DFT results

- Au2Ag8In (space group C2/m, No. 12), (001) surface, 6.2 Å thick film: r²SCAN density of states within about 0.2 eV of the Fermi level 0.322 states/eV per atom
- AgCuZn2 (space group R-3m, No. 166), (11-20) surface, 8.2 Å thick film: vdW-DF-C09 (remark: doubtful) density of states within about 0.2 eV of the Fermi level 0.285 states/eV per atom
- CaMnSb2 (space group P4/nmm), (101) surface, 11.9 Å film: GGA-PBEsol (remark: not the ground state) density of states within about 0.2 eV of the Fermi level 0.574 states/eV per atom, spin polarisation near the Fermi level -10.98 %, largest spin moment on one atom 2.842 μB
- CoNiGe, (10-10) film, about 11 Å thick (on the ordered crystal's own axes): GGA-PBEsol (remark: doubtful) density of states within about 0.2 eV of the Fermi level 1.033 states/eV per atom, spin polarisation near the Fermi level -31.76 %, largest spin moment on one atom 1.205 μB
- InVCGe (space group R3m, No. 160): LDA density of states within about 0.2 eV of the Fermi level 0.333 states/eV per atom, mean Fermi velocity 3.414 10⁵ m/s
- CaLa2O2 (space group I4/mmm, No. 139), (101) surface, 12.0 Å thick film: LDA density of states within about 0.2 eV of the Fermi level 1.001 states/eV per atom
- Mo5Ir4Rh (space group P4/mmm, No. 123): r²SCAN density of states within about 0.2 eV of the Fermi level 0.510 states/eV per atom
- PtAu3, (110) slab, ~8 Å slab cut parallel to {100} of the cubic parent structure, with Ag occupying the outermost Au sites: HSE density of states within about 0.2 eV of the Fermi level 0.262 states/eV per atom
- BaLa3 (space group P4/mmm, No. 123), (110) surface, 13.1 Å thick film: r²SCAN density of states within about 0.2 eV of the Fermi level 1.713 states/eV per atom
- Ba3Pd2Ge4, (110) slab, thickness: approx. 8 Å, indexing: ordered cell: rev-vdW-DF2 density of states within about 0.2 eV of the Fermi level 0.670 states/eV per atom
- Zn3Al (space group R-3m, No. 166), (11-20) surface, 8.4 Å thick film: TM density of states within about 0.2 eV of the Fermi level 0.308 states/eV per atom
- LaAu2ZnAl2 (space group P-3m1, No. 164), (11-20) surface, 8.8 Å thick film: LDA (remark: doubtful) density of states within about 0.2 eV of the Fermi level 0.607 states/eV per atom
- ScMn2Al5 (space group I4/mmm, No. 139): HSE density of states within about 0.2 eV of the Fermi level 0.303 states/eV per atom, spin polarisation near the Fermi level -28.01 %, largest spin moment on one atom 3.674 μB
- Fe4Pt4Ni (space group I4/mmm, No. 139), (100) surface, 4.0 Å thick film: HISS density of states within about 0.2 eV of the Fermi level 0.313 states/eV per atom, largest spin moment on one atom 3.507 μB
- UAg2Tl2Se4 (space group C2/m, No. 12): PBEsol+SOC density of states within about 0.2 eV of the Fermi level 0.712 states/eV per atom, largest spin moment on one atom 1.623 μB, largest orbital moment on one atom, in size 2.464 μB
- SrPt2In2 (space group C2/m), (110) surface, 12.1 Å film: WC density of states within about 0.2 eV of the Fermi level 0.508 states/eV per atom
- BaPtAl2 (space group R3m), (11-20) surface, 4.4 Å film: rMS-RPBEl density of states within about 0.2 eV of the Fermi level 0.809 states/eV per atom
- Sc3In2Se6, (010) slab, thickness: approx. 12 Å, indexing: ordered cell: r²SCAN density of states within about 0.2 eV of the Fermi level 0.228 states/eV per atom
- Pd4AuSn (space group C2/m, No. 12), (010) surface, 7.9 Å thick film: r²SCAN density of states within about 0.2 eV of the Fermi level 0.482 states/eV per atom
- Zr2CoNi (space group P21/m, No. 11), (010) surface, 8.0 Å thick film: LDA density of states within about 0.2 eV of the Fermi level 0.880 states/eV per atom
- YGa3Al2 (space group P-3m1, No. 164), (10-10) surface, 11.7 Å thick film: MS0 density of states within about 0.2 eV of the Fermi level 0.388 states/eV per atom
- Mo3Co2NiSi3 (space group P3m1, No. 156), (11-20) surface, 5.7 Å thick film: GGA-PBEsol density of states within about 0.2 eV of the Fermi level 0.844 states/eV per atom
- ScPtIn2 (space group Cmcm, No. 63): r²SCAN density of states within about 0.2 eV of the Fermi level 0.411 states/eV per atom
- Zr2VCo3 (space group P63/mmc), (10-10) surface, 4.3 Å film: GGA-PBEsol density of states within about 0.2 eV of the Fermi level 1.445 states/eV per atom, spin polarisation near the Fermi level 2.52 %, largest spin moment on one atom 0.716 μB